Simulation summary

Calculations on a Cd-for-Sb substitution in monoclinic BiSbTe3 [P2/m] (ordered phase of the alloy) with DD-RSH-CAM yield a nearest-neighbour Cd–Te distance, charge state -1 of 2.96 Å and a Cd displacement from the ideal lattice site, charge state -1 of 0.11 Å.